DFT results

formula & symmetry & functional & remark & V/N [Å³ per atom] \\
\hline
Fr2AsOClF4 & I4mm & GGA-PBEsol & - & 23.7 \\
MgTaCu$_4$ & F$\bar{4}$3m, #216 & SevenNet-l3i5 (machine-learned potential) & - & 13.8 \\
chalcopyrite ZnSiP$_2$ & I$\bar{4}$2d, #122 & GGA-PBEsol & - & 18.7 \\
Cd$_3$FeCu$_2$O$_6$ & C2/m, #12 & HSE12s & doubtful & 11.6 \\